DFT results

Ir (space group Fm-3m, cubic), Cl-O pair (Cl off-centre on a vacant Ir site and O off-centre on a vacant Ir site), supercell with 108 lattice sites | RPBE on rescaled r2SCAN geometries (remark: not checked against measurements; may include binding to the vacancies beside the guests; the two sharing one site, which wasn't tried, may be lower; the interaction reaches far, so further shells and periodic images may matter; only an order of magnitude, with no vibrational entropy) | log₁₀ K_pair at 100 °C (dilute-limit equilibrium ratio of pair concentration to the product of isolated-solute concentrations, all per host atom) 22.8 | log₁₀ K_pair at 400 °C (dilute-limit equilibrium ratio of pair concentration to the product of isolated-solute concentrations, all per host atom) 12.4
Ru (space group P63/mmc, hexagonal), W-N pair (W on Ru's site and interstitial N), supercell with 96 lattice sites | RPBE on rescaled r2SCAN geometries (remark: not checked against measurements; only an order of magnitude, with no vibrational entropy) | log₁₀ K_pair at 100 °C (dilute-limit equilibrium ratio of pair concentration to the product of isolated-solute concentrations, all per host atom) 5.0 | log₁₀ K_pair at 400 °C (dilute-limit equilibrium ratio of pair concentration to the product of isolated-solute concentrations, all per host atom) 3.1